DFT-PBEsol predicts that the band of the bend of OH bonded to Si (mixed with the Si-O stretch of OH bonded to Si; one mode per cell) at the reacting site before the step O-H* + SiMe3(NMe2) → O-SiMe3* + HNMe2 on dried amorphous SiO2, with strained, exposed Si and 1.4 free OH per nm² (1.5 nm² cell) (remark: not checked against measurements; one small patch, and a learned potential made the glass; rough, from few k-points) has an in-plane IR intensity per cell (x + y) of 280 km/mol.

DFT-PBEsol gives the band of the antisymmetric C-H stretch of CH3 bonded to Si (18 modes per cell) on CH3-modified Si(111) with one Si–CH3 bond at every surface Si atom (A_cell = 1.2 nm²) (remark: not checked against measurements) a per-cell infrared absorption intensity for light polarized normal to the surface of 0.2 km/mol.